DFT results

Compound, Symmetry, Method, Remark, Result
RuNiCu4, P4/mmm, SevenNet-l3i5 (machine-learned potential), -, formation energy per atom 0.1 eV atom⁻¹
Al3 Ga1 N4, No. 160, DFT (r2SCAN), doubtful, c-axis lattice thermal conductivity at room temperature 61.00 W/(m·K)
Hf2 Pt1 V3, No. 166, PET-OMAD-S (machine-learned potential), -, formation energy per atom -0.4 eV atom⁻¹
GaInAsBi, P3m1, TASK, -, DOS near EF (about ±0.4 eV) 0.051 states/eV per atom